DFT results

According to HSE06, Pb₈HfTi₇O₂₄ (space group Pm-3m) has a ΔEf of -2.4 eV atom⁻¹.
According to r2SCAN, Sc3As2S (space group Immm) has a crystal density of 4.47 g/cm³, an E_hull (compound itself excluded from the hull) of -5 meV/atom, an atomization energy per atom of 5.26 eV atom⁻¹ and a density of states at the Fermi energy of 0.28 per eV per atom.
According to r2SCAN, the CuThSe (001) surface (space group P4/nmm) has an E_ads(F) from r2SCAN of -1.51 eV.
According to r2SCAN, the (10-1) surface of AgPtO2 (space group P2/m) (remark: may be polar) has a surface energy σ of 0.8 J m-2.
According to derived from a search for surface states (r²SCAN), Ca2Sn3O8 (space group C2/m) has a semi-local surface gap normalised to the bulk value, Eg,surf/Eg,bulk of 98 %.
At the r²SCAN+rVV10 level, BaCuAs₂ (space group Cmcm) shows a crystal density of 6.48 g/cm³, an E_hull (compound itself excluded from the hull) of 10 meV/atom, an atomization energy per atom of 3.89 eV atom⁻¹ and a density of states at the Fermi energy of 0.27 per eV per atom.
At the r2SCAN level, the Bi₂Si₃O₉ (0001) surface (space group P6₃/m) shows a surface energy σ of 0.5 J m-2.
According to r2SCAN, Ta₄BeAl (space group P4/mcc) has a ΔEf of -0.2 eV atom⁻¹.